Simulation summary

With MACE-MPA-0 (machine-learned potential), we obtain for NbScC2 [R-3m] a lowest optical phonon at the zone centre (negative if imaginary) of 171.5 cm⁻¹.

With GFN1-xTB (tight binding), we obtain for SbB3N4 [Pmm2] a lowest optical phonon at the zone centre (negative if imaginary) of -125.9 cm⁻¹.

With r2SCAN, we obtain for Zn2MgSSe2 [P3m1] (cell parameters taken from CdZn2SSe2) a lowest optical phonon at the zone centre (negative if imaginary) of 51.13 cm⁻¹, a mean electronic relative permittivity of 5.396, a long-wavelength refractive index (mean over directions) of 2.323 and a birefringence (extraordinary less ordinary index) of -0.068.

With PET-OMat-S (machine-learned potential), we obtain for Ga8Cd3 [Immm] a lowest optical phonon at the zone centre (negative if imaginary) of -51.76 cm⁻¹.

With PBE, we obtain for EuGe2-type BaSi2 a lowest optical phonon at the zone centre (negative if imaginary) of 136.1 cm⁻¹.

Calculations on PbGeSSe [R3m] with PBEsol yield a lowest optical phonon at the zone centre (negative if imaginary) of 38.21 cm⁻¹.

With PBEsol, we obtain for NbTaC2 [P-6m2] a lowest optical phonon at the zone centre (negative if imaginary) of 207.8 cm⁻¹.

Calculations on a 2D slab of BN with PBE yield a lowest optical phonon at the zone centre (negative if imaginary) of 804.1 cm⁻¹.

Calculations on MoTi [Cmmm] (strained +1.12% in shear between [100] and [010]) with EAM (force field) (remark: doubtful: it relaxed to a cell whose proportions differ from the given one's by over 8%) yield a lowest optical phonon at the zone centre (negative if imaginary) of 115.0 cm⁻¹.

Calculations on Ru2TaTi [Fm-3m] (at 3 GPa) with PBE yield a lowest optical phonon at the zone centre (negative if imaginary) of 164.7 cm⁻¹.

With MACE-MPA-0 (machine-learned potential), we obtain for FeMn2Sb [F-43m] a lowest optical phonon at the zone centre (negative if imaginary) of 151.2 cm⁻¹.

Calculations on SnNi2LaGe [I4mm] with PET-OMat-S (machine-learned potential) yield a lowest optical phonon at the zone centre (negative if imaginary) of -25.45 cm⁻¹.

With rigid-ion Morse (force field), we obtain for ZnMgO2 [P-4m2] (biaxially strained by +2.4% in the (100) plane) a lowest optical phonon at the zone centre (negative if imaginary) of 186.7 cm⁻¹.

With PET-MAD-S 1.6 (machine-learned potential), we obtain for AlGa2As2Sb [I-4m2] (biaxially strained by -0.5% in the (001) plane) a lowest optical phonon at the zone centre (negative if imaginary) of 69.16 cm⁻¹.

With PET-MAD-S 1.6 (machine-learned potential), we obtain for MoHfS5 [I4mm] a lowest optical phonon at the zone centre (negative if imaginary) of -63.39 cm⁻¹.

With vdW-DF2, we obtain for rock-salt SnP (under uniaxial strain of -3% in the [001] direction) a lowest optical phonon at the zone centre (negative if imaginary) of -92.96 cm⁻¹.

Calculations on TaHfGe2Si2 [C2] with SevenNet-0 (machine-learned potential) yield a lowest optical phonon at the zone centre (negative if imaginary) of 77.03 cm⁻¹.

Calculations on Sb2Te3 [R-3m] with PBE+D3 yield a lowest optical phonon at the zone centre (negative if imaginary) of 50.78 cm⁻¹.

Calculations on Cd2TeSe [P-4m2] (biaxially strained by -4.5% in the (001) plane) with PBE yield a lowest optical phonon at the zone centre (negative if imaginary) of 33.92 cm⁻¹.

Calculations on Ge3Si5 [Amm2] (-2.4% uniaxial strain along [010], other dimensions held) with LDA yield a lowest optical phonon at the zone centre (negative if imaginary) of 70.16 cm⁻¹.

Calculations on α-AlLiO2 ((0001) in-plane biaxial strain of +2.4%, no out-of-plane cell relaxation) with PBE yield a lowest optical phonon at the zone centre (negative if imaginary) of 200.1 cm⁻¹ and a mean electronic relative permittivity of 3.146.

With PET-OMAD-S (machine-learned potential), we obtain for a 2D slab of FeSe (in-plane strain: -1%, biaxial) a lowest optical phonon at the zone centre (negative if imaginary) of 140.0 cm⁻¹.

Calculations on FeBi2ScO6 [R3] with SevenNet-0 (machine-learned potential) yield a lowest optical phonon at the zone centre (negative if imaginary) of 74.60 cm⁻¹.

Calculations on SnSb [P6/mmm] with PET-OMat-S (machine-learned potential) yield a lowest optical phonon at the zone centre (negative if imaginary) of 41.96 cm⁻¹.

With PET-OMat-S (machine-learned potential), we obtain for In2PCl [R-3m] a lowest optical phonon at the zone centre (negative if imaginary) of -132.3 cm⁻¹.

Calculations on GePbCSn [Pmm2] with PET-MAD-S 1.6 (machine-learned potential) (remark: doubtful: it relaxed to a cell whose proportions differ from the given one's by over 8%) yield a lowest optical phonon at the zone centre (negative if imaginary) of 59.21 cm⁻¹.

With SevenNet-l3i5 (machine-learned potential), we obtain for Ta6CP5 [P2/m] a lowest optical phonon at the zone centre (negative if imaginary) of -68.03 cm⁻¹.

With PBE, we obtain for Cd2SrAs2 [P-3m1] a lowest optical phonon at the zone centre (negative if imaginary) of 58.60 cm⁻¹.

With PBEsol, we obtain for AlScPAs [Pmm2] a lowest optical phonon at the zone centre (negative if imaginary) of 75.75 cm⁻¹.

With PBE, we obtain for SnGeSi6 [R3m] (biaxially strained by +2.4% in the (0001) plane) a lowest optical phonon at the zone centre (negative if imaginary) of 92.08 cm⁻¹.

With r2SCAN, we obtain for fluorite-type CoSi2 [Fm-3m] ((001) in-plane biaxial strain of +2.4%, no out-of-plane cell relaxation) a lowest optical phonon at the zone centre (negative if imaginary) of 299.1 cm⁻¹.

Calculations on Bi2V3Sc3 [Amm2] with PET-OMat-S (machine-learned potential) yield a lowest optical phonon at the zone centre (negative if imaginary) of 35.49 cm⁻¹.